* PdSeS in #156: rMS-RPBEl (remark: doubtful: it includes the strain energy of another functional's geometry) mixing energy relative to PdSe₂ and PdS₂ in the P3̄m1 structure 10.15 meV atom⁻¹